DFT-r2SCAN run on ruthenium silicide (RuSi) [#221], vacancy-mediated iridium diffusion, Ru-substitutional, in a pair with V_Ru, rich limits at Δμi = 0 or zero vacancy formation energy, whichever is reached first, without other compounds (remark: this method missed its lab check; an upper bound; diffusion in real samples may be far faster) finished: activation energy of diffusion with equilibrium vacancies (Ru-rich) = 4.85 eV, activation energy of diffusion with equilibrium vacancies (Si-rich) = 4.58 eV